Computed values

(100) tetragonal HfAsP surface in P4/nmm, d_slab = 3.6 Å; HISS; calculated lowest direct band-gap energy E_dir 1.144 eV
pyrochlore indium disilicate, W replacing In, 1 in every 8 substituted; LDA (remark: doubtful: the moment doesn't fit the electron count, so bands are partly filled on this k-mesh); M_tot per cell 1.162 μ_B; max. atomic spin moment m_s 0.539 μ_B
CaAsN in P21/m, neutral N vacancy, 48-atom cell, from the pure elements; LDA (remark: doubtful: it includes the strain energy of another functional's geometry); E_f 1.41 eV
(10-10) rhombohedral Pd2Te3 surface in R-3, d_slab = 8.1 Å; r2SCAN; γ_surf 0.49 J/m²
MgZn2SSe2 in P3m1, (11-20) surface, 6.0 Å film; HSE06; γ_surf 0.43 J/m²
Pd3S in Cmcm; HSEsol; near-Fermi-level density of states (DOS, window half-width ≈ 0.4 eV) 0.284 states/eV per atom
(010) orthorhombic ordered Sc0.6Ga0.4N surface in Immm, d_slab = 6.7 Å; r2SCAN; γ_surf 1.14 J/m²
(10-10) hexagonal Sc3IrRh2Sn3 surface in P-62m, d_slab = 19.2 Å; HSE06; workfunction 4.14 eV